With r2SCAN, we obtain for a neutral Va_Ba center (13-fold site) in rhombohedral Ba4Ag2Ga (R-3m, rhombohedral) (28-atom supercell) a mean radial displacement of the defect's first coordination shell (positive outward) of -0.055 angstrom and a largest displacement magnitude among host-lattice atoms of 0.396 angstrom.
With r2SCAN, we obtain for a neutral Va_Ga center in orthorhombic BaZnGa (Pnma, orthorhombic) (24-atom supercell) a mean radial displacement of the defect's first coordination shell (positive outward) of 0.272 angstrom and a largest displacement magnitude among host-lattice atoms of 0.300 angstrom.
Calculations on a neutral Pt_Fe center (site 2 of 3) in tetragonal Fe3Co4Pt2Ni (P4mm, tetragonal) (40-atom supercell) with r2SCAN yield a mean radial displacement of the defect's first coordination shell (positive outward) of 0.083 angstrom and a largest displacement magnitude among host-lattice atoms of 0.246 angstrom.
With r2SCAN, we obtain for a neutral Au_Ba center in tetragonal Ba2Au5As3 (P-4m2, tetragonal) (30-atom supercell) a mean radial displacement of the defect's first coordination shell (positive outward) of -0.132 angstrom and a largest displacement magnitude among host-lattice atoms of 1.382 angstrom.
With r2SCAN, we obtain for a neutral Na-on-Sn antisite (6-fold site) in KNaSn2Cl6 (R3) (30-atom cell) a mean radial displacement of the defect's first coordination shell (positive outward) of -0.045 angstrom and a largest displacement magnitude among host-lattice atoms of 0.836 angstrom.
With r2SCAN, we obtain for a neutral Al_Sc center (site 2 of 2) in monoclinic YSc4AlN6 (P2/m, monoclinic) (24-atom supercell) a mean radial displacement of the defect's first coordination shell (positive outward) of -0.033 angstrom and a largest displacement magnitude among host-lattice atoms of 0.422 angstrom.
Calculations on a neutral Va_Au center (site 3 of 3) in tetragonal La2Au4InGa3 (P-4m2, tetragonal) (30-atom supercell) with r2SCAN yield a mean radial displacement of the defect's first coordination shell (positive outward) of -0.208 angstrom and a largest displacement magnitude among host-lattice atoms of 0.482 angstrom.
Calculations on a neutral Va_O center (site 3 of 3) in monoclinic Ba2Ta2O7 (C2/m, monoclinic) (33-atom supercell) with HSE06 yield a mean radial displacement of the defect's first coordination shell (positive outward) of 0.375 angstrom and a largest displacement magnitude among host-lattice atoms of 0.639 angstrom.
With r2SCAN, we obtain for a neutral Ga_Sb center (site 3 of 6) in orthorhombic In3Ga5P2Sb6 (Pmm2, orthorhombic) (32-atom supercell) a mean radial displacement of the defect's first coordination shell (positive outward) of -0.137 angstrom and a largest displacement magnitude among host-lattice atoms of 0.148 angstrom.
Calculations on a neutral Fe vacancy in FePdNi (I4mm) (27-atom cell) with r2SCAN yield a mean radial displacement of the defect's first coordination shell (positive outward) of -0.043 angstrom and a largest displacement magnitude among host-lattice atoms of 0.115 angstrom.
Calculations on a neutral Va_K center in rhombohedral RbK2Ag3Sb2 (R-3m, rhombohedral) (32-atom supercell) with r2SCAN yield a mean radial displacement of the defect's first coordination shell (positive outward) of -0.056 angstrom and a largest displacement magnitude among host-lattice atoms of 0.288 angstrom.
Calculations on a neutral Va_In center (site 2 of 4) in monoclinic In4Ga3BP8 (P2, monoclinic) (32-atom supercell) with r2SCAN yield a mean radial displacement of the defect's first coordination shell (positive outward) of -0.118 angstrom and a largest displacement magnitude among host-lattice atoms of 0.230 angstrom.
With r2SCAN, we obtain for a neutral Va_Ni center (site 1 of 4) in tetragonal MoNi9Ga2 (P4/mmm, tetragonal) (48-atom supercell) a mean radial displacement of the defect's first coordination shell (positive outward) of -0.035 angstrom and a largest displacement magnitude among host-lattice atoms of 0.061 angstrom.
With r2SCAN, we obtain for a neutral Va_Ge center (site 1 of 2) in orthorhombic RbKZnGe (Amm2, orthorhombic) (32-atom supercell) a mean radial displacement of the defect's first coordination shell (positive outward) of -0.158 angstrom and a largest displacement magnitude among host-lattice atoms of 0.304 angstrom.
With r2SCAN, we obtain for a neutral Va_Ca center (next to 12 Al, 3 Ca and 1 Y) in trigonal Ca3YAl8 (P3m1, trigonal) (36-atom supercell) a mean radial displacement of the defect's first coordination shell (positive outward) of -0.027 angstrom and a largest displacement magnitude among host-lattice atoms of 0.232 angstrom.
Calculations on a neutral Ga_P center (site 2 of 3) in triclinic Ga2Al2NP3 (P1, triclinic) (32-atom supercell) with r2SCAN yield a mean radial displacement of the defect's first coordination shell (positive outward) of 0.067 angstrom and a largest displacement magnitude among host-lattice atoms of 0.239 angstrom.
Calculations on a neutral Si vacancy in Ge6SiC (R3m) (32-atom cell) with r2SCAN (remark: doubtful: the result may have an error that comes from the set-up or the analysis) yield a mean radial displacement of the defect's first coordination shell (positive outward) of 0.277 angstrom.
With r2SCAN, we obtain for a neutral Va_S center in tetragonal Co2AuS4 (I41/amd, tetragonal) (28-atom supercell) a mean radial displacement of the defect's first coordination shell (positive outward) of 0.165 angstrom and a largest displacement magnitude among host-lattice atoms of 0.284 angstrom.
Calculations on a neutral Va_Al center (next to 6 Al and 6 Nb) in hexagonal TiNbAlN (P-6m2, hexagonal) (32-atom supercell) with r2SCAN yield a mean radial displacement of the defect's first coordination shell (positive outward) of -0.011 angstrom and a largest displacement magnitude among host-lattice atoms of 0.055 angstrom.
With r2SCAN, we obtain for a neutral P_Ga center (site 2 of 4) in monoclinic Ga4AlP3Sb2 (Cm, monoclinic) (30-atom supercell) a mean radial displacement of the defect's first coordination shell (positive outward) of 0.058 angstrom and a largest displacement magnitude among host-lattice atoms of 0.263 angstrom.
Calculations on a neutral Au_Mg center in rhombohedral SrMg2ScAu4 (R-3m, rhombohedral) (32-atom supercell) with PBEsol yield a mean radial displacement of the defect's first coordination shell (positive outward) of 0.098 angstrom and a largest displacement magnitude among host-lattice atoms of 0.382 angstrom.
With r2SCAN, we obtain for a neutral Va_Ge center in cubic Mg8SiGe3 (Pm-3m, cubic) (24-atom supercell) a mean radial displacement of the defect's first coordination shell (positive outward) of -0.039 angstrom and a largest displacement magnitude among host-lattice atoms of 0.039 angstrom.
With r2SCAN, we obtain for a neutral Pd_Sb center in trigonal PdPtSb2 (P-3m1, trigonal) (36-atom supercell) a mean radial displacement of the defect's first coordination shell (positive outward) of 0.021 angstrom and a largest displacement magnitude among host-lattice atoms of 0.082 angstrom.
With PBEsol, we obtain for a neutral vanadium-on-strontium antisite defect in monoclinic SrAgVO4 (P21/m, monoclinic) (28-atom supercell) a mean radial displacement of the defect's first coordination shell (positive outward) of -0.350 angstrom and a largest displacement magnitude among host-lattice atoms of 1.319 angstrom.